Computed values

Within DFT (PBEsol), ordered Hf0.75Ti0.25Se2 in P1 is found to have a G_VRH of 31.29 GPa, a Hill-averaged Young's modulus of 78.49 GPa, a frequency of the highest optical mode at Γ in the computed cell of 251.8 cm⁻¹, a mixing enthalpy with respect to P21/c HfSe2 and P21/c TiSe2 of 9.052 meV atom⁻¹, a νH of 0.254 and a longitudinal sound velocity vl (polycrystalline) of 3.505 km s⁻¹.

Within SevenNet-l3i5 (machine-learned potential), InTi2S in R3m is found to have a G_VRH of 31.32 GPa, a Hill-averaged Young's modulus of 83.54 GPa, an elastic stiffness constant C11 of 123.2 GPa, an elastic stiffness constant C12 of 58.11 GPa, an elastic stiffness constant C13 of 62.60 GPa and an elastic stiffness constant C33 of 142.2 GPa.

AgNbHf in P4/nmm was studied in MACE-MPA-0 (machine-learned potential), where its G_VRH equals 46.35 GPa, its Hill-averaged Young's modulus equals 123.4 GPa, its elastic stiffness constant C11 equals 169.1 GPa, its elastic stiffness constant C12 equals 95.63 GPa, its elastic stiffness constant C13 equals 100.7 GPa and its elastic stiffness constant C33 equals 162.7 GPa.

Within SevenNet-0 (machine-learned potential), CsRbNaAlH6 in F-43m is found to have a G_VRH of 10.71 GPa, a Hill-averaged Young's modulus of 27.78 GPa, a frequency of the highest optical mode at Γ in the computed cell of 1426 cm⁻¹, a mixing enthalpy with respect to Fm-3m Rb2NaAlH6 and Fm-3m Cs2NaAlH6 of 2.764 meV atom⁻¹, a νH of 0.297 and a longitudinal sound velocity vl (polycrystalline) of 3.568 km s⁻¹.

In2Ga3BP6 in Pmm2 was studied in PET-OMat-S (machine-learned potential), where its G_VRH equals 43.90 GPa, its Hill-averaged Young's modulus equals 110.7 GPa, its νH equals 0.261, its hardness (Vickers, empirical estimate) equals 6.628 GPa, its longitudinal sound velocity vl (polycrystalline) equals 5.666 km s⁻¹ and its polycrystalline shear wave velocity equals 3.223 km s⁻¹.

Within DFT (PBEsol), Cs3Fr3H2Cl4 in C2/m is found to have a G_VRH of 6.28 GPa, a Hill-averaged Young's modulus of 16.01 GPa, a νH of 0.276, a longitudinal sound velocity vl (polycrystalline) of 2.168 km s⁻¹ and a polycrystalline shear wave velocity of 1.207 km s⁻¹.

Within PET-OMAD-S (machine-learned potential), YSc2N3 in Pmmn is found to have a G_VRH of 142.6 GPa, a Hill-averaged Young's modulus of 339.9 GPa, a νH of 0.191, a longitudinal sound velocity vl (polycrystalline) of 8.638 km s⁻¹, a polycrystalline shear wave velocity of 5.336 km s⁻¹ and an elastic-constant Debye temperature TD of 761.1 K.

Ta3WZr2 in R-3m was studied in PET-OMat-S (machine-learned potential), where its G_VRH equals 42.25 GPa, its Hill-averaged Young's modulus equals 116.0 GPa, its elastic stiffness constant C11 equals 200.3 GPa, its elastic stiffness constant C12 equals 120.1 GPa, its elastic stiffness constant C13 equals 122.6 GPa and its elastic stiffness constant C33 equals 250.8 GPa.

Within MACE-MPA-0 (machine-learned potential), Nb2MgO6 in C2/m is found to have a G_VRH of 43.23 GPa, a Hill-averaged Young's modulus of 113.5 GPa, an energy relative to the Pbcn phase of 49.11 meV atom⁻¹, a νH of 0.313, a longitudinal sound velocity vl (polycrystalline) of 6.043 km s⁻¹ and a polycrystalline shear wave velocity of 3.153 km s⁻¹.

Ga2Li2Se3Te in C2 was studied in PET-MAD-S 1.6+D3(BJ) (machine-learned potential), where its G_VRH equals 18.10 GPa, its Hill-averaged Young's modulus equals 46.68 GPa, its νH equals 0.290, its longitudinal sound velocity vl (polycrystalline) equals 3.719 km s⁻¹, its polycrystalline shear wave velocity equals 2.024 km s⁻¹ and its elastic-constant Debye temperature TD equals 232.0 K.

Within PET-OMAD-S (machine-learned potential), W5Nb3 in I-4m2 is found to have a G_VRH of 83.68 GPa, a Hill-averaged Young's modulus of 224.7 GPa, an elastic stiffness constant C11 of 347.3 GPa, an elastic stiffness constant C12 of 188.9 GPa, an elastic stiffness constant C13 of 177.5 GPa and an elastic stiffness constant C33 of 354.5 GPa.

Within MACE-MPA-0 (machine-learned potential), Ta2HfC3 in P-3m1 is found to have a G_VRH of 80.41 GPa, a Hill-averaged Young's modulus of 220.2 GPa and a νH of 0.369.

Within SevenNet-l3i5 (machine-learned potential), CdCo2P2 in I4/mmm is found to have a G_VRH of 34.40 GPa, a Hill-averaged Young's modulus of 95.74 GPa, an elastic stiffness constant C11 of 223.2 GPa, an elastic stiffness constant C12 of 119.7 GPa, an elastic stiffness constant C13 of 101.6 GPa and an elastic stiffness constant C33 of 234.8 GPa.

Within DFT (PBEsol), In4Al3P4Sb3 in R3m is found to have a G_VRH of 28.65 GPa, a Hill-averaged Young's modulus of 74.03 GPa, an elastic stiffness constant C11 of 101.8 GPa, an elastic stiffness constant C12 of 40.64 GPa, an elastic stiffness constant C13 of 33.65 GPa and an elastic stiffness constant C33 of 114.2 GPa.

Within MACE-MPA-0 (machine-learned potential), NiRu2Nb in P4/mmm is found to have a G_VRH of 102.8 GPa, a Hill-averaged Young's modulus of 272.2 GPa, an elastic stiffness constant C11 of 361.2 GPa, an elastic stiffness constant C12 of 198.4 GPa, an elastic stiffness constant C13 of 211.9 GPa and an elastic stiffness constant C33 of 347.6 GPa.

Within MACE-MPA-0 (machine-learned potential), Ga2Y4O in I4/mmm is found to have a G_VRH of 37.39 GPa, a Hill-averaged Young's modulus of 95.36 GPa, an elastic stiffness constant C11 of 139.4 GPa, an elastic stiffness constant C12 of 47.96 GPa, an elastic stiffness constant C13 of 45.74 GPa and an elastic stiffness constant C33 of 91.95 GPa.